{"compound": "Ge3S2Se2Te2", "space_group": "P3m1", "method": "r²SCAN+rVV10", "D(E) averaged from about 0.2 eV below to about 0.2 eV above E_F [states/eV per atom]": 0.497}
{"compound": "Mo₄NbN₄", "space_group": "I4/m, #87", "method": "optB88-vdW", "D(E) averaged from about 0.2 eV below to about 0.2 eV above E_F [states/eV per atom]": 0.339}
{"compound": "FeCo3Zn4", "space_group": "P4/mmm", "method": "r2SCAN meta-GGA", "D(E) averaged from about 0.2 eV below to about 0.2 eV above E_F [states/eV per atom]": 0.413, "spin polarization near the Fermi level [%]": -19.15, "largest on-site spin moment [Bohr magnetons]": 2.726}
{"compound": "Ru₃PtNiAl₅", "space_group": "P4mm, #99", "method": "optPBE-vdW", "D(E) averaged from about 0.2 eV below to about 0.2 eV above E_F [states/eV per atom]": 0.408}
{"compound": "Mg3VNi4", "space_group": "R-3m", "system": "-1.6% uniaxial strain along [11-20]", "method": "GGA-PBEsol", "D(E) averaged from about 0.2 eV below to about 0.2 eV above E_F [states/eV per atom]": 0.806, "ΔE vs. the undeformed cell [meV/atom]": 1.455, "uniaxial stress σ (positive in tension) [GPa]": -2.097}
{"compound": "NbRu₂Al", "space_group": "P4/mmm, #123", "system": "-1.5% biaxial strain in the (100) plane, other dimensions held", "method": "DFT-LDA", "D(E) averaged from about 0.2 eV below to about 0.2 eV above E_F [states/eV per atom]": 0.310, "⟨v_F⟩ [10⁵ m/s]": 4.594}
{"compound": "ZrPd8", "space_group": "I4/mmm", "method": "GGA-PBEsol", "D(E) averaged from about 0.2 eV below to about 0.2 eV above E_F [states/eV per atom]": 0.945}
{"compound": "TiHfN2", "space_group": "R-3m", "method": "r2SCAN meta-GGA", "D(E) averaged from about 0.2 eV below to about 0.2 eV above E_F [states/eV per atom]": 0.390, "⟨v_F⟩ [10⁵ m/s]": 6.454}
{"compound": "Ce₃Ni₂B₂N₃", "space_group": "I4/mmm, #139", "system": "+1% biaxial strain in the (001) plane, other dimensions held", "method": "GGA-PBEsol", "D(E) averaged from about 0.2 eV below to about 0.2 eV above E_F [states/eV per atom]": 1.141, "ΔE vs. the undeformed cell [meV/atom]": 3.490, "mean biaxial stress (tension positive) [GPa]": 4.119}
{"compound": "W₂Mo₂Ni", "space_group": "P1, #1", "method": "GGA-PBEsol", "remark": "doubtful: it relaxed to a cell whose proportions differ from the given one's by over 8%", "D(E) averaged from about 0.2 eV below to about 0.2 eV above E_F [states/eV per atom]": 1.038}
{"compound": "Mg₂Ag₃PdAl₄", "space_group": "P1, #1", "system": "+2.4% uniaxial strain along [100], other dimensions held", "method": "r2SCAN meta-GGA", "D(E) averaged from about 0.2 eV below to about 0.2 eV above E_F [states/eV per atom]": 0.276, "ΔE vs. the undeformed cell [meV/atom]": 4.420, "uniaxial stress σ (positive in tension) [GPa]": 3.094}
{"compound": "Pd₂AuCuSn₄", "space_group": "P3̄m1, #164", "method": "mBEEF", "remark": "doubtful", "D(E) averaged from about 0.2 eV below to about 0.2 eV above E_F [states/eV per atom]": 0.349}